crystal & symmetry & case & expt. & method & calculated bandgap energy [eV] \\
\hline
HgSe & R3m & on the lattice of CdSe & unstrained HgSe (F-43m): band gap 0.0 eV (zero-gap material) & optB88-vdW & 0.00 \\
rhombohedral MgIn₂HfO₆ & R3, #146 & uniaxial strain ε = -1.5% along [112̄0] & - & DFT-LDA & 2.62 \\
tetragonal CaTaGe & P4/nmm, #129 & - & - & HISS & 0.00 \\
tetragonal Ga₂CS & P4̄m2, #115 & - & - & SCAN & 0.83 \\